DFT results

Sr2IrO5 [Pnma, #62], (1 0 0) face, terminated by a half layer of O, with Sr, O and SrIrO2 beneath; r2SCAN meta-GGA; surface relaxation Δz of the outer O atoms (relative to the slab center, outward positive) -0.33 Å
Ti3Ge [I-4, #82], (1 1 0) face, Ti-terminated, with Ti and TiGe beneath; r2SCAN meta-GGA; surface relaxation Δz of the outer Ti atoms (relative to the slab center, outward positive) -0.32 Å
ScCu2Si2 [I4/mmm, #139], (1 0 1) face, terminated by a half layer of Sc, with Cu beneath; r2SCAN meta-GGA; surface relaxation Δz of the outer Sc atoms (relative to the slab center, outward positive) -0.41 Å
AgFe(SeO3)2 [Pna21, #33], (1 0 0) face, O-terminated, with O, Se, O and Ag beneath; r2SCAN+U; surface relaxation Δz of the outer O atoms (relative to the slab center, outward positive) 0.35 Å
gamma-MnSe, (10-10) face, MnSe-terminated, with MnSe beneath; r2SCAN meta-GGA; surface relaxation Δz of the outer Mn atoms (relative to the slab center, outward positive) -0.81 Å; surface relaxation Δz of the outer Se atoms (relative to the slab center, outward positive) 0.15 Å
Ba3(BO3)P [P63/mmc], (0001) surface, ending in half a plane of P over Ba; r2SCAN meta-GGA; surface relaxation Δz of the outer P atoms (relative to the slab center, outward positive) -0.37 Å
LiTaO2 [P63/mmc, #194], (10-12) face, O-terminated, with Ta beneath; r2SCAN meta-GGA; surface relaxation Δz of the outer O atoms (relative to the slab center, outward positive) -0.18 Å
monoclinic GaAlO3, (2 0 -1) face, Ga-terminated, with O beneath; r2SCAN meta-GGA; surface relaxation Δz of the outer Ga atoms (relative to the slab center, outward positive) -0.61 Å
ordered HgTe0.5S0.5 [P-4m2, #115], (1 1 0) face, terminated by a half layer of Hg, with TeS beneath; r2SCAN+rVV10; surface relaxation Δz of the outer Hg atoms (relative to the slab center, outward positive) -1.36 Å
TlAlI4 [P21/c, #14], (0 1 0) face, terminated by I (out of AlI2), with I, AlI (out of AlI2) and I beneath; r2SCAN+rVV10; surface relaxation Δz of the outer I atoms (relative to the slab center, outward positive) -0.07 Å
Cs2H2SiP4O14 [P-1, #2], (1 0 -1) face, terminated by H (out of HP), with O, Cs, O, P (out of HP) and O beneath; r2SCAN meta-GGA; surface relaxation Δz of the outer H atoms (relative to the slab center, outward positive) -1.06 Å
Tl2Pb(SeO4)2 [R-3m, #166], (10-11) face, terminated by a half layer of Pb, with Tl beneath; r2SCAN+rVV10; surface relaxation Δz of the outer Pb atoms (relative to the slab center, outward positive) -0.56 Å
TaIr2Ge2 [Pnnm, #58], (1 0 0) face, Ge-terminated, with Ir beneath; r2SCAN meta-GGA; surface relaxation Δz of the outer Ge atoms (relative to the slab center, outward positive) 0.04 Å
Ni5O8 [C2/m, #12], (1 0 0) face, Ni-terminated, with 4 O beneath; r2SCAN+U; surface relaxation Δz of the outer Ni atoms (relative to the slab center, outward positive) -0.41 Å
Y2Ni2Ga [Immm, #71], (1 0 1) face, terminated by a half layer of Ga, with Y beneath; r2SCAN meta-GGA; surface relaxation Δz of the outer Ga atoms (relative to the slab center, outward positive) -0.28 Å
BaSc4Si5O17 [P21/m], (001) surface, ending in 2 O over Ba (out of BaO2), 2 O, 2 Si, Sc2O2, 2 O, 2 O (out of BaO2) and Si; r2SCAN meta-GGA; surface relaxation Δz of the outer O atoms (relative to the slab center, outward positive) -0.11 Å